CaSn2P2 (calcium tin phosphide) (No. 166) / vdW-DF3-opt2 / calculated density 4.61 g cm⁻³ / energy above the convex hull of competing phases -53 meV atom⁻¹ / density of states at the Fermi energy 0.08 per eV per atom